Simulation summary

Within scalar-relativistic LDA, an isolated neutral Cr–Sb atom pair (lowest electronic state obtained, classical binary collision, repulsive part of the potential only, energy in the centre-of-mass frame) (remark: not checked against measurements) is found to have an elastic momentum-transfer cross section Q$_{m}$ at 100 eV of 4.53 Å², an elastic momentum-transfer cross section Q$_{m}$ at 300 eV of 2.79 Å², an elastic momentum-transfer cross section Q$_{m}$ at 1000 eV of 1.45 Å² and an elastic momentum-transfer cross section Q$_{m}$ at 3000 eV of 0.763 Å².
Within scalar-relativistic Hartree-Fock, an isolated neutral F–Hf atom pair (lowest electronic state obtained, classical binary collision, repulsive part of the potential only, energy in the centre-of-mass frame) (remark: not checked against measurements) is found to have an elastic momentum-transfer cross section Q$_{m}$ at 100 eV of 2.93 Å², an elastic momentum-transfer cross section Q$_{m}$ at 300 eV of 1.80 Å², an elastic momentum-transfer cross section Q$_{m}$ at 1000 eV of 0.958 Å² and an elastic momentum-transfer cross section Q$_{m}$ at 3000 eV of 0.472 Å².
Within scalar-relativistic LDA, an isolated pair of neutral S and Xe atoms (lowest electronic state found, classical scattering by the repulsive part of the potential, by centre-of-mass energy) (remark: not checked against measurements) is found to have an elastic momentum-transfer cross section Q$_{m}$ at 100 eV of 4.69 Å², an elastic momentum-transfer cross section Q$_{m}$ at 300 eV of 2.77 Å², an elastic momentum-transfer cross section Q$_{m}$ at 1000 eV of 1.37 Å² and an elastic momentum-transfer cross section Q$_{m}$ at 3000 eV of 0.652 Å².
Within scalar-relativistic ωB97M-V, an isolated neutral O–Re atom pair (lowest electronic state obtained, classical binary collision, repulsive part of the potential only, energy in the centre-of-mass frame) (remark: not checked against measurements) is found to have an elastic momentum-transfer cross section Q$_{m}$ at 100 eV of 2.72 Å², an elastic momentum-transfer cross section Q$_{m}$ at 300 eV of 1.73 Å², an elastic momentum-transfer cross section Q$_{m}$ at 1000 eV of 0.923 Å² and an elastic momentum-transfer cross section Q$_{m}$ at 3000 eV of 0.450 Å².